Relaxed structures from a DFT study of these cases:
- a 2-atom Pd cluster on bare rutile TiO2(110)
- a single Pd adatom on bare rutile TiO2(110)
- a 3-atom Pd cluster on bare rutile TiO2(110)
- a 4-atom Pd cluster on bare rutile TiO2(110)
- a 5-atom Pd cluster on bare rutile TiO2(110)
- a 6-atom Pd cluster on bare rutile TiO2(110)

They can include metastable forms and reference structures, such as a clean host or a free molecule. Learned potentials proposed many of the starting structures, and made any amorphous part.

A slab (H12O78Pd3Ti36), relaxed in PBEsol with the first 54 atoms held:
129
Lattice="10.9719 0 0 3.3121 10.4601 0 0 0 28.6" pbc="T T F"
H 0.693 0.504 2
H 3.074 2.247 2
H 5.455 3.991 2
H 7.836 5.734 2
H 10.216 7.477 2
H 12.597 9.221 2
H 6.2 1.511 2.433
O 2.484 1.582 2.391
O 4.865 3.325 2.391
H 8.581 3.255 2.433
H 10.962 4.998 2.433
O 7.245 5.068 2.391
H 2.371 6.741 2.433
O 9.626 6.812 2.391
H 4.751 8.485 2.433
O 12.007 8.555 2.391
H 7.132 10.228 2.433
O 3.415 10.298 2.391
O 6.676 0.872 3.001
O 9.057 2.615 3.001
O 11.438 4.358 3.001
O 2.846 6.102 3.001
O 5.227 7.845 3.001
O 7.608 9.588 3.001
Ti 0 0 4.27
Ti 5.486 0 4.27
O 9.032 0.152 4.27
O 4.321 1.591 4.27
Ti 2.381 1.743 4.27
Ti 7.867 1.743 4.27
O 11.413 1.895 4.27
O 6.701 3.335 4.27
Ti 4.761 3.487 4.27
Ti 10.247 3.487 4.27
O 2.821 3.639 4.27
O 9.082 5.078 4.27
Ti 1.656 5.23 4.27
Ti 7.142 5.23 4.27
O 5.202 5.382 4.27
O 11.463 6.822 4.27
Ti 4.037 6.973 4.27
Ti 9.523 6.973 4.27
O 7.583 7.125 4.27
O 2.871 8.565 4.27
Ti 6.417 8.717 4.27
Ti 11.903 8.717 4.27
O 9.964 8.869 4.27
O 5.252 10.308 4.27
O 6.676 0.872 5.538
O 9.057 2.615 5.538
O 11.438 4.358 5.538
O 2.846 6.102 5.538
O 5.227 7.845 5.538
O 7.608 9.588 5.538
O 2.389 1.72 6.309
O 4.782 3.474 6.303
O 7.16 5.216 6.31
O 9.539 6.957 6.297
O 11.951 8.72 6.301
O 3.335 10.445 6.321
Ti 3.59 2.546 7.431
Ti 10.794 7.82 7.411
Ti 1.2 0.793 7.549
O 2.428 4.181 7.546
Ti 5.993 4.304 7.464
O 4.811 5.922 7.542
Ti 8.39 6.055 7.464
O 11.89 6.257 7.544
O 7.197 7.667 7.54
O 9.577 9.416 7.533
Ti 13.186 9.578 7.549
O 8.637 0.699 7.571
O 4.741 1.023 7.557
O 11.022 2.45 7.56
O 7.119 2.771 7.553
O 9.502 4.517 7.551
O 3.295 7.992 7.586
O 5.686 9.739 7.573
Ti 6.711 0.831 7.672
Ti 9.094 2.578 7.686
Ti 11.481 4.319 7.652
Ti 2.886 6.065 7.673
Ti 5.269 7.799 7.684
Ti 7.648 9.544 7.651
O 2.414 1.751 8.842
O 4.78 3.482 8.846
O 7.155 5.222 8.848
O 9.534 6.963 8.834
O 11.884 8.688 8.813
O 0.033 0.001 8.86
O 6.681 0.872 9.533
O 9.056 2.63 9.528
O 11.447 4.369 9.523
O 2.882 6.058 9.535
O 5.276 7.792 9.529
O 7.657 9.548 9.523
Ti 2.414 1.741 10.635
Ti 4.776 3.472 10.631
Ti 7.157 5.216 10.636
Ti 9.543 6.963 10.617
Ti 11.892 8.683 10.603
O 2.809 8.527 10.844
O 9.004 0.068 10.856
O 11.495 1.932 10.903
O 11.432 6.828 10.949
O 5.34 10.339 10.894
Ti 14.217 10.383 10.862
Ti 5.523 0.002 11
O 4.338 1.633 10.972
Ti 7.865 1.751 10.994
O 6.704 3.368 10.99
Ti 10.285 3.548 10.952
O 2.893 3.605 10.982
O 9.059 5.102 10.98
Ti 1.695 5.23 11.001
O 5.261 5.338 10.999
Ti 4.069 6.935 10.994
O 7.626 7.06 10.989
Ti 6.514 8.698 10.951
O 9.987 8.8 10.959
O 6.719 0.852 12.074
O 9.135 2.548 12.093
O 11.457 4.363 12.066
O 2.863 6.119 12.075
O 5.212 7.905 12.093
O 7.641 9.573 12.065
Pd 10.796 1.357 12.895
Pd 4.582 9.846 12.893
Pd 13.743 10.032 14.572

A slab (H12O78Pd3Ti36), relaxed in rev-vdW-DF2 with the first 54 atoms held:
129
Lattice="10.9719 0 0 3.3121 10.4601 0 0 0 28.6" pbc="T T F"
H 0.693 0.504 2
H 3.074 2.247 2
H 5.455 3.991 2
H 7.836 5.734 2
H 10.216 7.477 2
H 12.597 9.221 2
H 6.2 1.511 2.433
O 2.484 1.582 2.391
O 4.865 3.325 2.391
H 8.581 3.255 2.433
H 10.962 4.998 2.433
O 7.245 5.068 2.391
H 2.371 6.741 2.433
O 9.626 6.812 2.391
H 4.751 8.485 2.433
O 12.007 8.555 2.391
H 7.132 10.228 2.433
O 3.415 10.298 2.391
O 6.676 0.872 3.001
O 9.057 2.615 3.001
O 11.438 4.358 3.001
O 2.846 6.102 3.001
O 5.227 7.845 3.001
O 7.608 9.588 3.001
Ti 0 0 4.27
Ti 5.486 0 4.27
O 9.032 0.152 4.27
O 4.321 1.591 4.27
Ti 2.381 1.743 4.27
Ti 7.867 1.743 4.27
O 11.413 1.895 4.27
O 6.701 3.335 4.27
Ti 4.761 3.487 4.27
Ti 10.247 3.487 4.27
O 2.821 3.639 4.27
O 9.082 5.078 4.27
Ti 1.656 5.23 4.27
Ti 7.142 5.23 4.27
O 5.202 5.382 4.27
O 11.463 6.822 4.27
Ti 4.037 6.973 4.27
Ti 9.523 6.973 4.27
O 7.583 7.125 4.27
O 2.871 8.565 4.27
Ti 6.417 8.717 4.27
Ti 11.903 8.717 4.27
O 9.964 8.869 4.27
O 5.252 10.308 4.27
O 6.676 0.872 5.538
O 9.057 2.615 5.538
O 11.438 4.358 5.538
O 2.846 6.102 5.538
O 5.227 7.845 5.538
O 7.608 9.588 5.538
O 2.386 1.721 6.324
O 4.78 3.474 6.316
O 7.16 5.217 6.323
O 9.54 6.959 6.31
O 11.948 8.723 6.317
O 3.331 10.449 6.338
Ti 3.56 2.58 7.448
Ti 10.769 7.859 7.432
Ti 5.964 4.341 7.485
Ti 8.364 6.093 7.483
O 8.635 0.7 7.594
Ti 1.169 0.826 7.578
O 4.738 1.025 7.583
O 11.022 2.451 7.581
O 7.117 2.773 7.579
O 2.427 4.181 7.569
O 9.5 4.52 7.575
O 4.811 5.921 7.566
O 11.887 6.259 7.572
O 7.196 7.666 7.562
O 3.293 7.994 7.607
O 9.575 9.416 7.559
Ti 13.162 9.615 7.58
O 5.684 9.741 7.595
Ti 6.69 0.861 7.707
Ti 9.072 2.606 7.711
Ti 11.458 4.347 7.679
Ti 2.863 6.092 7.707
Ti 5.248 7.828 7.711
Ti 7.628 9.574 7.679
O 0.029 0.004 8.903
O 2.411 1.75 8.879
O 4.778 3.483 8.881
O 7.154 5.223 8.882
O 9.533 6.965 8.87
O 11.887 8.69 8.854
O 6.677 0.874 9.576
O 9.057 2.632 9.567
O 11.445 4.368 9.563
O 2.877 6.063 9.576
O 5.271 7.801 9.567
O 7.648 9.553 9.564
Ti 2.41 1.74 10.677
Ti 4.774 3.473 10.672
Ti 7.154 5.216 10.677
Ti 9.544 6.966 10.66
Ti 11.9 8.69 10.651
O 9.008 0.078 10.911
O 2.818 8.531 10.903
Ti 14.235 10.398 10.948
O 4.332 1.629 11.021
Ti 7.866 1.747 11.05
O 11.488 1.924 10.97
O 6.702 3.366 11.033
Ti 10.279 3.549 10.997
O 2.885 3.605 11.029
O 9.06 5.103 11.027
O 5.256 5.34 11.041
O 11.436 6.83 10.999
Ti 4.064 6.939 11.05
O 7.624 7.064 11.036
Ti 6.51 8.696 10.997
O 9.988 8.807 11.009
O 5.326 10.338 10.962
Ti 5.519 0 11.062
Ti 1.69 5.228 11.061
O 6.718 0.853 12.146
O 11.451 4.359 12.132
O 2.863 6.117 12.145
O 7.633 9.572 12.132
O 9.124 2.564 12.155
O 5.22 7.895 12.154
Pd 10.757 1.345 13.03
Pd 4.547 9.818 13.033
Pd 13.605 9.949 14.638

A slab (H12O78Pd4Ti36, net moment 2 μB), relaxed in r2SCAN+rVV10 with the first 54 atoms held:
130
Lattice="10.9719 0 0 3.3121 10.4601 0 0 0 28.6" pbc="T T F"
H 0.693 0.504 2
H 3.074 2.247 2
H 5.455 3.991 2
H 7.836 5.734 2
H 10.216 7.477 2
H 12.597 9.221 2
H 6.2 1.511 2.433
O 2.484 1.582 2.391
O 4.865 3.325 2.391
H 8.581 3.255 2.433
H 10.962 4.998 2.433
O 7.245 5.068 2.391
H 2.371 6.741 2.433
O 9.626 6.812 2.391
H 4.751 8.485 2.433
O 12.007 8.555 2.391
H 7.132 10.228 2.433
O 3.415 10.298 2.391
O 6.676 0.872 3.001
O 9.057 2.615 3.001
O 11.438 4.358 3.001
O 2.846 6.102 3.001
O 5.227 7.845 3.001
O 7.608 9.588 3.001
Ti 0 0 4.27
Ti 5.486 0 4.27
O 9.032 0.152 4.27
O 4.321 1.591 4.27
Ti 2.381 1.743 4.27
Ti 7.867 1.743 4.27
O 11.413 1.895 4.27
O 6.701 3.335 4.27
Ti 4.761 3.487 4.27
Ti 10.247 3.487 4.27
O 2.821 3.639 4.27
O 9.082 5.078 4.27
Ti 1.656 5.23 4.27
Ti 7.142 5.23 4.27
O 5.202 5.382 4.27
O 11.463 6.822 4.27
Ti 4.037 6.973 4.27
Ti 9.523 6.973 4.27
O 7.583 7.125 4.27
O 2.871 8.565 4.27
Ti 6.417 8.717 4.27
Ti 11.903 8.717 4.27
O 9.964 8.869 4.27
O 5.252 10.308 4.27
O 6.676 0.872 5.538
O 9.057 2.615 5.538
O 11.438 4.358 5.538
O 2.846 6.102 5.538
O 5.227 7.845 5.538
O 7.608 9.588 5.538
O 2.407 1.724 6.298
O 4.798 3.477 6.295
O 7.191 5.225 6.318
O 9.527 6.936 6.315
O 11.919 8.69 6.295
O 3.338 10.44 6.299
Ti 3.651 2.584 7.428
Ti 13.123 9.512 7.436
O 8.64 0.684 7.52
Ti 1.244 0.818 7.456
O 11.031 2.428 7.519
O 2.442 4.182 7.521
Ti 6.058 4.35 7.489
O 4.808 5.931 7.533
Ti 10.701 7.761 7.465
O 9.57 9.416 7.529
Ti 6.717 0.833 7.644
O 4.751 1.033 7.551
O 7.127 2.753 7.569
O 9.515 4.502 7.593
Ti 8.387 6.023 7.617
Ti 2.879 6.058 7.648
O 11.897 6.248 7.57
O 7.186 7.678 7.573
Ti 5.27 7.792 7.649
O 3.285 7.993 7.551
Ti 7.649 9.544 7.649
O 5.673 9.745 7.551
Ti 9.107 2.55 7.658
Ti 11.49 4.306 7.659
O 2.394 1.738 8.839
O 4.749 3.484 8.828
O 7.126 5.195 8.848
O 9.573 6.994 8.844
O 11.925 8.733 8.83
O 3.326 10.455 8.84
O 6.721 0.819 9.529
O 9.126 2.52 9.506
O 11.519 4.272 9.51
O 2.892 6.052 9.534
O 5.201 7.844 9.516
O 7.628 9.621 9.514
Ti 2.413 1.727 10.621
Ti 4.775 3.475 10.609
O 9.115 5.052 10.617
Ti 11.926 8.705 10.609
Ti 3.332 10.434 10.623
O 7.608 7.111 10.711
Ti 7.203 5.15 10.823
Ti 9.587 6.912 10.764
O 6.658 3.288 10.869
Ti 10.294 3.438 10.91
O 11.522 6.854 10.876
Ti 6.415 8.733 10.907
O 9.1 0.105 10.995
O 4.303 1.6 10.961
Ti 7.856 1.657 10.95
O 11.46 1.841 11.005
O 2.853 3.568 10.999
Ti 1.746 5.224 10.959
O 5.247 5.299 10.975
Ti 4.089 6.953 10.996
O 2.883 8.591 10.966
O 10.039 8.81 10.97
O 5.243 10.332 10.96
Ti 8.81 10.414 10.995
O 9.008 2.683 12.044
O 6.691 0.852 12.068
O 11.386 4.441 12.052
O 2.873 6.09 12.07
O 5.328 7.781 12.059
O 7.643 9.497 12.055
Pd 7.754 6.848 12.813
Pd 8.085 4.218 13.243
Pd 10.126 5.72 13.279
Pd 8.305 6.033 15.094

A slab (H12O78Pd4Ti36), relaxed in r2SCAN+rVV10 with the first 54 atoms held:
130
Lattice="10.9719 0 0 3.3121 10.4601 0 0 0 28.6" pbc="T T F"
H 0.693 0.504 2
H 3.074 2.247 2
H 5.455 3.991 2
H 7.836 5.734 2
H 10.216 7.477 2
H 12.597 9.221 2
H 6.2 1.511 2.433
O 2.484 1.582 2.391
O 4.865 3.325 2.391
H 8.581 3.255 2.433
H 10.962 4.998 2.433
O 7.245 5.068 2.391
H 2.371 6.741 2.433
O 9.626 6.812 2.391
H 4.751 8.485 2.433
O 12.007 8.555 2.391
H 7.132 10.228 2.433
O 3.415 10.298 2.391
O 6.676 0.872 3.001
O 9.057 2.615 3.001
O 11.438 4.358 3.001
O 2.846 6.102 3.001
O 5.227 7.845 3.001
O 7.608 9.588 3.001
Ti 0 0 4.27
Ti 5.486 0 4.27
O 9.032 0.152 4.27
O 4.321 1.591 4.27
Ti 2.381 1.743 4.27
Ti 7.867 1.743 4.27
O 11.413 1.895 4.27
O 6.701 3.335 4.27
Ti 4.761 3.487 4.27
Ti 10.247 3.487 4.27
O 2.821 3.639 4.27
O 9.082 5.078 4.27
Ti 1.656 5.23 4.27
Ti 7.142 5.23 4.27
O 5.202 5.382 4.27
O 11.463 6.822 4.27
Ti 4.037 6.973 4.27
Ti 9.523 6.973 4.27
O 7.583 7.125 4.27
O 2.871 8.565 4.27
Ti 6.417 8.717 4.27
Ti 11.903 8.717 4.27
O 9.964 8.869 4.27
O 5.252 10.308 4.27
O 6.676 0.872 5.538
O 9.057 2.615 5.538
O 11.438 4.358 5.538
O 2.846 6.102 5.538
O 5.227 7.845 5.538
O 7.608 9.588 5.538
O 0.052 0.013 6.311
O 2.37 1.711 6.311
O 4.777 3.471 6.288
O 7.162 5.219 6.298
O 9.542 6.963 6.298
O 11.928 8.71 6.288
Ti 5.94 4.324 7.434
Ti 10.768 7.856 7.435
O 8.629 0.708 7.538
Ti 3.52 2.554 7.463
O 7.114 2.768 7.545
O 2.424 4.199 7.537
O 9.498 4.52 7.541
O 4.805 5.92 7.531
Ti 8.353 6.092 7.453
O 11.888 6.266 7.543
O 7.195 7.665 7.529
O 3.298 7.987 7.55
O 9.58 9.416 7.532
Ti 13.185 9.628 7.464
Ti 6.693 0.86 7.638
O 4.754 1.016 7.55
O 11.012 2.453 7.583
Ti 9.068 2.605 7.646
Ti 11.453 4.353 7.647
Ti 2.865 6.09 7.634
Ti 5.244 7.829 7.648
Ti 7.63 9.576 7.644
O 5.682 9.732 7.594
Ti 1.21 0.861 7.674
O 2.451 1.777 8.831
O 4.791 3.494 8.825
O 7.157 5.225 8.841
O 9.536 6.967 8.841
O 11.903 8.7 8.824
O 14.244 10.414 8.831
O 6.695 0.857 9.539
O 9.02 2.648 9.52
O 11.428 4.413 9.518
O 2.863 6.087 9.539
O 5.272 7.764 9.518
O 7.681 9.527 9.52
O 11.435 1.88 10.605
Ti 4.772 3.475 10.603
Ti 7.157 5.221 10.624
Ti 9.541 6.966 10.624
Ti 11.929 8.709 10.604
O 5.266 10.303 10.601
Ti 0.033 0.009 10.844
Ti 2.383 1.715 10.843
O 9.02 0.081 10.934
O 4.369 1.641 10.927
Ti 10.257 3.492 10.887
O 2.907 3.638 10.935
O 2.822 8.544 10.928
Ti 6.449 8.699 10.885
Ti 7.847 1.739 10.967
O 6.713 3.374 10.982
O 9.076 5.1 10.977
Ti 1.687 5.258 10.965
O 5.266 5.35 10.987
O 11.435 6.833 10.982
Ti 4.049 6.93 10.967
O 7.624 7.083 10.983
O 9.988 8.809 10.987
Ti 8.858 10.448 10.966
O 6.694 0.863 12.076
O 9.149 2.534 12.073
O 11.502 4.255 12.072
O 2.864 6.093 12.075
O 5.198 7.93 12.071
O 7.551 9.651 12.072
Pd 2.941 0.594 13.127
Pd 10.444 1.135 13.127
Pd 1.473 2.597 13.126
Pd 4.251 9.591 13.125

A slab (H12O78Pd4Ti36, net moment 2 μB), relaxed in r2SCAN+rVV10 with the first 54 atoms held:
130
Lattice="10.9719 0 0 3.3121 10.4601 0 0 0 28.6" pbc="T T F"
H 0.693 0.504 2
H 3.074 2.247 2
H 5.455 3.991 2
H 7.836 5.734 2
H 10.216 7.477 2
H 12.597 9.221 2
H 6.2 1.511 2.433
O 2.484 1.582 2.391
O 4.865 3.325 2.391
H 8.581 3.255 2.433
H 10.962 4.998 2.433
O 7.245 5.068 2.391
H 2.371 6.741 2.433
O 9.626 6.812 2.391
H 4.751 8.485 2.433
O 12.007 8.555 2.391
H 7.132 10.228 2.433
O 3.415 10.298 2.391
O 6.676 0.872 3.001
O 9.057 2.615 3.001
O 11.438 4.358 3.001
O 2.846 6.102 3.001
O 5.227 7.845 3.001
O 7.608 9.588 3.001
Ti 0 0 4.27
Ti 5.486 0 4.27
O 9.032 0.152 4.27
O 4.321 1.591 4.27
Ti 2.381 1.743 4.27
Ti 7.867 1.743 4.27
O 11.413 1.895 4.27
O 6.701 3.335 4.27
Ti 4.761 3.487 4.27
Ti 10.247 3.487 4.27
O 2.821 3.639 4.27
O 9.082 5.078 4.27
Ti 1.656 5.23 4.27
Ti 7.142 5.23 4.27
O 5.202 5.382 4.27
O 11.463 6.822 4.27
Ti 4.037 6.973 4.27
Ti 9.523 6.973 4.27
O 7.583 7.125 4.27
O 2.871 8.565 4.27
Ti 6.417 8.717 4.27
Ti 11.903 8.717 4.27
O 9.964 8.869 4.27
O 5.252 10.308 4.27
O 6.676 0.872 5.538
O 9.057 2.615 5.538
O 11.438 4.358 5.538
O 2.846 6.102 5.538
O 5.227 7.845 5.538
O 7.608 9.588 5.538
O 2.405 1.726 6.299
O 4.786 3.47 6.299
O 7.177 5.221 6.295
O 9.568 6.975 6.316
O 11.904 8.685 6.317
O 3.326 10.436 6.296
Ti 1.197 0.823 7.435
Ti 6.013 4.349 7.434
O 8.636 0.701 7.533
O 4.739 1.03 7.547
O 11.02 2.431 7.521
Ti 3.601 2.592 7.457
O 7.13 2.779 7.548
O 2.438 4.173 7.517
O 4.82 5.925 7.52
Ti 8.418 6.122 7.478
O 7.189 7.676 7.533
Ti 13.066 9.524 7.478
O 5.663 9.739 7.549
O 9.508 4.501 7.566
O 11.892 6.246 7.59
Ti 10.75 7.811 7.622
O 3.303 7.992 7.567
O 9.567 9.421 7.578
Ti 6.703 0.851 7.651
Ti 9.086 2.593 7.651
Ti 11.466 4.325 7.651
Ti 2.882 6.073 7.651
Ti 5.252 7.819 7.651
Ti 7.63 9.567 7.651
O 0.02 0.019 8.832
O 2.394 1.739 8.842
O 4.775 3.482 8.842
O 7.13 5.227 8.831
O 9.501 6.943 8.848
O 11.953 8.738 8.848
O 6.688 0.913 9.515
O 9.096 2.568 9.532
O 11.504 4.267 9.51
O 2.924 6.019 9.51
O 5.271 7.801 9.532
O 7.575 9.598 9.515
Ti 2.398 1.719 10.625
Ti 4.792 3.471 10.625
Ti 7.156 5.219 10.611
O 11.489 6.798 10.622
Ti 3.331 10.451 10.611
O 9.982 8.856 10.707
Ti 9.576 6.902 10.8
Ti 11.967 8.654 10.797
Ti 5.481 0.019 10.908
O 9.039 5.041 10.878
Ti 1.701 5.181 10.898
O 2.931 8.603 10.878
O 9.106 0.098 10.973
O 4.308 1.62 10.966
Ti 7.881 1.703 11
O 11.478 1.854 10.995
O 6.682 3.346 10.968
Ti 10.242 3.41 10.958
O 2.867 3.589 11.002
O 5.233 5.316 10.995
Ti 4.123 6.963 10.959
O 7.624 7.047 10.974
Ti 6.463 8.7 11
O 5.26 10.338 10.968
O 6.713 0.774 12.058
O 9.07 2.6 12.072
O 11.386 4.438 12.05
O 2.797 6.184 12.051
O 5.249 7.836 12.073
O 7.702 9.531 12.059
Pd 10.153 8.618 12.813
Pd 10.499 6 13.258
Pd 12.544 7.498 13.259
Pd 10.735 7.822 15.093

A slab (H12O78Pd4Ti36, net moment 2 μB), relaxed in r2SCAN+rVV10 with the first 54 atoms held:
130
Lattice="10.9719 0 0 3.3121 10.4601 0 0 0 28.6" pbc="T T F"
H 0.693 0.504 2
H 3.074 2.247 2
H 5.455 3.991 2
H 7.836 5.734 2
H 10.216 7.477 2
H 12.597 9.221 2
H 6.2 1.511 2.433
O 2.484 1.582 2.391
O 4.865 3.325 2.391
H 8.581 3.255 2.433
H 10.962 4.998 2.433
O 7.245 5.068 2.391
H 2.371 6.741 2.433
O 9.626 6.812 2.391
H 4.751 8.485 2.433
O 12.007 8.555 2.391
H 7.132 10.228 2.433
O 3.415 10.298 2.391
O 6.676 0.872 3.001
O 9.057 2.615 3.001
O 11.438 4.358 3.001
O 2.846 6.102 3.001
O 5.227 7.845 3.001
O 7.608 9.588 3.001
Ti 0 0 4.27
Ti 5.486 0 4.27
O 9.032 0.152 4.27
O 4.321 1.591 4.27
Ti 2.381 1.743 4.27
Ti 7.867 1.743 4.27
O 11.413 1.895 4.27
O 6.701 3.335 4.27
Ti 4.761 3.487 4.27
Ti 10.247 3.487 4.27
O 2.821 3.639 4.27
O 9.082 5.078 4.27
Ti 1.656 5.23 4.27
Ti 7.142 5.23 4.27
O 5.202 5.382 4.27
O 11.463 6.822 4.27
Ti 4.037 6.973 4.27
Ti 9.523 6.973 4.27
O 7.583 7.125 4.27
O 2.871 8.565 4.27
Ti 6.417 8.717 4.27
Ti 11.903 8.717 4.27
O 9.964 8.869 4.27
O 5.252 10.308 4.27
O 6.676 0.872 5.538
O 9.057 2.615 5.538
O 11.438 4.358 5.538
O 2.846 6.102 5.538
O 5.227 7.845 5.538
O 7.608 9.588 5.538
O 0.044 0 6.316
O 2.377 1.714 6.31
O 4.78 3.466 6.293
O 7.167 5.213 6.3
O 9.548 6.955 6.298
O 11.937 8.706 6.294
Ti 5.942 4.336 7.44
Ti 10.757 7.866 7.431
O 8.629 0.703 7.528
Ti 3.532 2.57 7.462
O 2.426 4.189 7.538
O 4.809 5.918 7.522
Ti 8.35 6.099 7.458
O 7.2 7.661 7.519
O 9.58 9.413 7.521
Ti 13.165 9.629 7.494
Ti 1.196 0.856 7.616
Ti 6.691 0.867 7.629
O 4.751 1.018 7.553
O 11.023 2.451 7.575
O 7.117 2.769 7.557
O 9.503 4.515 7.557
O 11.891 6.262 7.561
O 3.298 7.991 7.574
Ti 7.626 9.579 7.649
O 5.678 9.73 7.592
Ti 9.071 2.608 7.671
Ti 11.45 4.355 7.661
Ti 2.857 6.092 7.654
Ti 5.242 7.826 7.65
O 2.446 1.755 8.835
O 4.781 3.501 8.829
O 7.156 5.228 8.843
O 9.536 6.965 8.843
O 11.889 8.715 8.826
O 14.239 10.459 8.845
O 6.703 0.845 9.526
O 9.049 2.609 9.524
O 11.447 4.376 9.533
O 2.886 6.059 9.536
O 5.295 7.751 9.514
O 7.684 9.516 9.508
Ti 4.775 3.477 10.611
Ti 7.169 5.207 10.627
Ti 9.558 6.946 10.626
Ti 11.913 8.71 10.61
O 5.277 10.273 10.606
Ti 2.39 1.736 10.756
O 11.504 1.881 10.8
Ti 3.424 10.367 10.83
O 4.394 1.652 10.913
O 2.832 8.526 10.864
Ti 6.463 8.658 10.894
O 9.015 0.065 10.973
Ti 7.854 1.735 10.955
O 6.712 3.365 10.962
Ti 10.295 3.481 10.964
O 2.89 3.604 10.971
O 9.071 5.09 10.973
Ti 1.669 5.217 11.002
O 5.275 5.342 11.006
O 11.444 6.834 10.968
Ti 4.041 6.9 10.964
O 7.633 7.076 11.001
O 9.982 8.798 10.989
Ti 8.859 10.451 10.957
O 7.537 9.681 12.046
O 6.694 0.86 12.065
O 9.125 2.533 12.08
O 11.464 4.313 12.071
O 2.865 6.097 12.079
O 5.186 7.926 12.065
Pd 10.135 0.76 12.921
Pd 2.888 0.662 13.027
Pd 4.322 9.463 13.343
Pd 0.97 1.284 14.565

A slab (H12O78Pd4Ti36), relaxed in PBEsol with the first 54 atoms held:
130
Lattice="10.9719 0 0 3.3121 10.4601 0 0 0 28.6" pbc="T T F"
H 0.693 0.504 2
H 3.074 2.247 2
H 5.455 3.991 2
H 7.836 5.734 2
H 10.216 7.477 2
H 12.597 9.221 2
H 6.2 1.511 2.433
O 2.484 1.582 2.391
O 4.865 3.325 2.391
H 8.581 3.255 2.433
H 10.962 4.998 2.433
O 7.245 5.068 2.391
H 2.371 6.741 2.433
O 9.626 6.812 2.391
H 4.751 8.485 2.433
O 12.007 8.555 2.391
H 7.132 10.228 2.433
O 3.415 10.298 2.391
O 6.676 0.872 3.001
O 9.057 2.615 3.001
O 11.438 4.358 3.001
O 2.846 6.102 3.001
O 5.227 7.845 3.001
O 7.608 9.588 3.001
Ti 0 0 4.27
Ti 5.486 0 4.27
O 9.032 0.152 4.27
O 4.321 1.591 4.27
Ti 2.381 1.743 4.27
Ti 7.867 1.743 4.27
O 11.413 1.895 4.27
O 6.701 3.335 4.27
Ti 4.761 3.487 4.27
Ti 10.247 3.487 4.27
O 2.821 3.639 4.27
O 9.082 5.078 4.27
Ti 1.656 5.23 4.27
Ti 7.142 5.23 4.27
O 5.202 5.382 4.27
O 11.463 6.822 4.27
Ti 4.037 6.973 4.27
Ti 9.523 6.973 4.27
O 7.583 7.125 4.27
O 2.871 8.565 4.27
Ti 6.417 8.717 4.27
Ti 11.903 8.717 4.27
O 9.964 8.869 4.27
O 5.252 10.308 4.27
O 6.676 0.872 5.538
O 9.057 2.615 5.538
O 11.438 4.358 5.538
O 2.846 6.102 5.538
O 5.227 7.845 5.538
O 7.608 9.588 5.538
O 0.061 0.012 6.312
O 2.37 1.703 6.313
O 4.782 3.472 6.291
O 7.164 5.218 6.304
O 9.545 6.961 6.304
O 11.929 8.706 6.291
Ti 5.958 4.301 7.438
Ti 10.786 7.835 7.438
O 8.63 0.708 7.533
Ti 3.536 2.533 7.459
O 7.117 2.766 7.546
O 2.424 4.199 7.533
O 9.502 4.517 7.539
O 4.806 5.92 7.532
Ti 8.37 6.071 7.459
O 11.891 6.262 7.546
O 7.196 7.666 7.524
O 3.303 7.984 7.549
O 9.581 9.417 7.532
Ti 13.203 9.61 7.458
Ti 6.704 0.842 7.631
O 4.756 1.012 7.55
O 11.014 2.453 7.587
Ti 11.466 4.337 7.649
Ti 2.879 6.076 7.631
Ti 7.644 9.557 7.649
O 5.685 9.729 7.606
Ti 1.229 0.84 7.68
Ti 9.081 2.589 7.65
Ti 5.259 7.811 7.651
O 2.459 1.784 8.825
O 4.794 3.495 8.826
O 7.161 5.228 8.847
O 9.535 6.965 8.847
O 11.902 8.699 8.825
O 14.238 10.41 8.824
O 6.701 0.852 9.537
O 9.022 2.648 9.523
O 11.428 4.41 9.522
O 2.869 6.082 9.537
O 5.284 7.752 9.524
O 7.689 9.513 9.525
O 11.44 1.875 10.582
Ti 4.777 3.472 10.604
Ti 7.161 5.221 10.629
Ti 9.542 6.963 10.629
Ti 11.93 8.707 10.604
O 5.269 10.3 10.57
Ti 0.038 0.006 10.836
Ti 2.384 1.713 10.836
O 9.022 0.075 10.936
O 4.375 1.64 10.923
Ti 10.265 3.486 10.894
O 2.913 3.636 10.937
O 2.824 8.539 10.924
Ti 6.448 8.701 10.894
Ti 7.849 1.737 10.959
O 6.72 3.373 10.988
O 9.081 5.095 10.989
Ti 1.691 5.26 10.958
O 5.271 5.348 10.999
O 11.436 6.827 10.987
Ti 4.052 6.924 10.96
O 7.627 7.082 11.001
O 9.99 8.803 10.999
Ti 8.865 10.446 10.959
O 6.697 0.861 12.068
O 9.159 2.516 12.077
O 11.517 4.244 12.076
O 2.867 6.091 12.067
O 5.188 7.937 12.076
O 7.548 9.665 12.077
Pd 2.942 0.588 13.088
Pd 10.452 1.137 13.092
Pd 1.475 2.596 13.089
Pd 4.26 9.59 13.087
